Calculated properties

Q: What does r2SCAN meta-GGA give for Au2Sc3Mg in P4/mmm?
A: The enthalpy of formation is -0.61 eV per atom.

Q: What does OFR2 give for Al2Au2CaSr in P-3m1?
A: The enthalpy of formation is -0.63 eV per atom.

Q: What does OFR2 give for TiCuAl in Imma (remark: doubtful: it includes the strain energy of another functional's geometry)?
A: The enthalpy of formation is -0.38 eV per atom.

Task: estimate the optPBE-vdW result for Ag5SnSb in P4/mmm.
Answer: enthalpy of formation 0.08 eV per atom

Task: estimate the r2SCAN+rVV10 result for C18H16Cl2N4O2S2 in P-1.
Answer: enthalpy of formation -0.19 eV per atom

Task: estimate the HSE06 hybrid DFT result for Ge2H12Al2N2 in P2_1/c (remark: doubtful: it includes the strain energy of another functional's geometry).
Answer: enthalpy of formation -0.11 eV per atom

Q: What does PET-MAD-S 1.6 (machine-learned potential) give for Ge5S3Te2 in Immm?
A: The enthalpy of formation is -0.06 eV per atom.

Q: What does DFT (PBEsol) give for TiAg2Sr2Se5 in C2/m?
A: The enthalpy of formation is -1.13 eV per atom.

Q: What does HSE06 hybrid DFT give for BiSc3N in Pm-3m?
A: The enthalpy of formation is -1.04 eV per atom.

Q: What does r2SCAN meta-GGA give for Zr4N3 in Cmmm?
A: The enthalpy of formation is -1.74 eV per atom.

Task: estimate the DFT (PBEsol) result for Co7Ta in Fm-3m.
Answer: enthalpy of formation -0.02 eV per atom

Task: estimate the r2SCAN meta-GGA result for InCuCoSb in P2/m.
Answer: enthalpy of formation 0.05 eV per atom

Q: What does MACE-MPA-0 (machine-learned potential) give for Ag2GeSiTe4 in Ama2?
A: The enthalpy of formation is -0.04 eV per atom.

Task: estimate the r2SCAN meta-GGA result for CuIrMnTi in P4_2/mmc (remark: doubtful).
Answer: enthalpy of formation -0.45 eV per atom

Q: What does r2SCAN+rVV10 give for CoMn7 in Fm-3m (remark: not the ground state; doubtful)?
A: The enthalpy of formation is 0.42 eV per atom.

Q: What does DFT (PBEsol) give for Ti5Mo4Cu in P4/mmm?
A: The enthalpy of formation is -0.08 eV per atom.